Calculated properties

Mo, (111) film, about 10 Å thick, with W for the outermost Mo by r²SCAN => density of states N(E) averaged over approximately EF ± 0.2 eV 0.626 states/eV per atom
HfNbTa6Si8 [Amm2, #38] by LDA => density of states N(E) averaged over approximately EF ± 0.4 eV 0.440 states/eV per atom
rutile GeO2 [P42/mnm], (101) surface, 9.7 Å film by HSE06@PBE => ionization potential 8.67 eV
RbAsF6 [R-3], (11-20) surface, 11.7 Å film by LAK => ionization potential 9.98 eV
Sn4TeS5Se2, two-dimensional (2D) nanosheet by GGA-PBE (remark: doubtful) => WF 5.09 eV
Ge3Si3N8 [P-6] by GGA-PBEsol => atomic volume 11.4 Å3/atom
HfZrTi2N4 [I4/mmm, #139], (100) facet, 11.0 Å thin film by GGA-PBEsol => density of states N(E) averaged over approximately EF ± 0.2 eV 0.402 states/eV per atom
KPt2S3 [R-3m, #166], neutral Pt_{S} center, supercell size: 24 atoms, reference: pure elements by WC (remark: doubtful: it includes the strain energy of another functional's geometry) => defect formation enthalpy ΔHf 3.22 eV
GaN (gallium mononitride), (110) thin film, ≈10-Å-thick layer by GGA-PBEsol => lattice parameter along the a axis 3.181 Å, lattice parameter b 4.498 Å, mean nearest-neighbour distance 1.904 Å, thickness t measured between outermost atomic centres 8.017 Å
RhCo [P63/mmc, #194] by MACE-MPA-0 (machine-learned potential) => enthalpy of formation 0.06 eV per atom
WMo3SeTe7 [P3m1, #156], Cr_{Mo} center (site 3 of 3), sublattice concentration 1/12 by GGA-PBEsol => computed widest band gap in the vicinity of the Fermi level 0.498 eV, computed E_gap (HOMO-LUMO) 0.498 eV
HfMoAs4 [Cm, #8] by PET-OMAD-S (machine-learned potential) => atomic volume 17.9 Å3/atom
ZrN (zirconium(III) nitride) [P63/mmc, #194], (10-10) facet, 8.2 Å thin film by GGA-PBE => density of states N(E) averaged over approximately EF ± 0.2 eV 0.378 states/eV per atom
BaPbTi2O6 [I4mm, #107] by r²SCAN+rVV10 => enthalpy of formation -3.05 eV per atom
MnAu4 [I4/m], (110) surface, 4.6 Å film by r²SCAN (remark: doubtful: it includes the strain energy of another functional's geometry) => surface energy γ 1.09 J/m2
LiZn [Pm-3m], (110) surface, 8.6 Å film by GGA-PBEsol => mean nearest-neighbour distance 2.614 Å, slab thickness d between the centres of the outermost atoms 7.736 Å, shortest interatomic distance d_min 2.554 Å